DFT results

RuRh3Al4 in Pmmm by r2SCAN => EPC constant λ 0.064, electron mean free path at 300 K 66.30 nm
δ-YH2 in Fm-3m by PBEsol => EPC constant λ 0.236, electron mean free path at 300 K 11.68 nm
Nb2Ru2CN in Pm, on the lattice of Mo2Ru2CN by r2SCAN => EPC constant λ 0.814, electron mean free path at 300 K 2.203 nm
Ba3MgO in Pm-3m by r2SCAN => EPC constant λ 0.565, electron mean free path at 300 K 4.004 nm
SrCaZnGa in F-43m, keeping the SrCaMgGa lattice by r2SCAN => EPC constant λ 0.662, electron mean free path at 300 K 4.548 nm
GaAl3 in C2/m by r2SCAN => EPC constant λ 0.539, electron mean free path at 300 K 15.28 nm
Y2CuPd in Fm-3m by r2SCAN => EPC constant λ 0.510, electron mean free path at 300 K 5.164 nm
PtGaGe in F-43m by r2SCAN (remark: doubtful: two programs disagree under PBEsol) => EPC constant λ 0.641
W2TaMo3 in Cmm2, keeping the Ti2TaMo3 lattice by PBEsol => EPC constant λ 0.291, electron mean free path at 300 K 16.34 nm
IrRhAl2 in Fm-3m by PBEsol => EPC constant λ 0.174, electron mean free path at 300 K 56.71 nm
Nb2WSi6 in C222 by r2SCAN => EPC constant λ 0.311, electron mean free path at 300 K 7.736 nm
ScZnIn in F-43m by PBEsol (remark: doubtful) => EPC constant λ 0.115, electron mean free path at 300 K 16.63 nm
Nb3Ru in Fm-3m by PBEsol => EPC constant λ 0.272, electron mean free path at 300 K 12.40 nm
Sc2TaC2 in C2/c by r2SCAN => EPC constant λ 0.210, electron mean free path at 300 K 9.369 nm
Y2ZnAl in Fm-3m by PBEsol => EPC constant λ 0.259, electron mean free path at 300 K 6.380 nm
Zr4AgAl3 in Pmmm by r2SCAN => EPC constant λ 0.529, electron mean free path at 300 K 3.507 nm
W3Mo5 in C2 by r2SCAN => EPC constant λ 0.345, electron mean free path at 300 K 14.77 nm
L12 Pt3Cu by PBEsol => EPC constant λ 0.301, electron mean free path at 300 K 10.68 nm
Pd7Cu in Fm-3m by r2SCAN => EPC constant λ 0.323, electron mean free path at 300 K 8.397 nm
Y2HfNiCu2Al3 in Amm2 by r2SCAN => EPC constant λ 0.504, electron mean free path at 300 K 3.689 nm
VRh in Cmcm by PBEsol => EPC constant λ 0.455, electron mean free path at 300 K 8.911 nm
Pt7Ga in Fm-3m, keeping the Rh7Ga lattice by r2SCAN => EPC constant λ 0.388, electron mean free path at 300 K 5.624 nm
Ta3MoSnP3 in Amm2, on the lattice of Ta3MoAsP3 by r2SCAN => EPC constant λ 0.548, electron mean free path at 300 K 3.420 nm
Ti3Ge4Si2 in C222 by r2SCAN => EPC constant λ 0.373, electron mean free path at 300 K 7.644 nm
La2Ag3Zn in Cm by r2SCAN => EPC constant λ 0.617, electron mean free path at 300 K 3.345 nm
Heusler TiCu2In by PBEsol => EPC constant λ 0.272, electron mean free path at 300 K 6.659 nm
NbMoSi in Fmmm by r2SCAN => EPC constant λ 0.769, electron mean free path at 300 K 2.670 nm
Y2AlSi2 in Immm by r2SCAN => EPC constant λ 0.399, electron mean free path at 300 K 7.374 nm
Ta3Mo5 in Fmmm, on the lattice of W3Mo5 by PBEsol => EPC constant λ 0.253, electron mean free path at 300 K 19.01 nm
Sc2Ru3Ga in Cmmm by r2SCAN => EPC constant λ 0.465, electron mean free path at 300 K 6.042 nm
LaYGaSi in Amm2 by r2SCAN => EPC constant λ 0.464, electron mean free path at 300 K 3.097 nm
Ta3HfC4 in Pmmm, on the lattice of Ta3TiC4 by PBEsol => EPC constant λ 0.583, electron mean free path at 300 K 6.438 nm